{"formula": "Rb2ZrS4", "sg": "Pbca", "xc": "r²SCAN+rVV10", "distance to the next valence band [eV]": 0.00}
{"formula": "Sr2PtCl8", "sg": "C2/m, #12", "xc": "r²SCAN+rVV10", "distance to the next valence band [eV]": 0.00}
{"formula": "Ge2S3", "sg": "Pnma", "xc": "r²SCAN+rVV10", "distance to the next valence band [eV]": 0.11}
{"formula": "CaHf(BO3)2", "sg": "R-3, #148", "xc": "r²SCAN", "distance to the next valence band [eV]": 0.31}
{"formula": "ZnBeS2", "sg": "P3m1, #156", "xc": "r²SCAN", "distance to the next valence band [eV]": 0.00}
{"formula": "BaUZrO6", "sg": "P-31c", "xc": "r²SCAN", "distance to the next valence band [eV]": 0.03}
{"formula": "V2O5 (vanadia)", "sg": "C2/m, #12", "xc": "r²SCAN+rVV10", "distance to the next valence band [eV]": 0.10}
{"formula": "RaSr2Po3", "sg": "P-3m1, #164", "xc": "r²SCAN+rVV10", "distance to the next valence band [eV]": 0.00}